DFT results

## anatase TiO₂ [#141], substitutional Mn on the Ti site, charge +1, spin 2, about Cs symmetry, nucleus: Mn with 6 O at 1.84 to 1.94 Å, part of the defect and with the most spin
PBEsol on HSE06 geometries results
remark: transition-metal guests' couplings missed their lab check; a lower, rearranged state exists; a state with opposed spins is lower; the ground state is unsure; not a gapped ground state in this method; the orbital term is left out, and may be large
isotropic hyperfine constant a of ⁵⁵Mn: -93.1 MHz
uniaxial hyperfine parameter b of manganese-55 (defined by A∥ = a + 2b): 1.74 MHz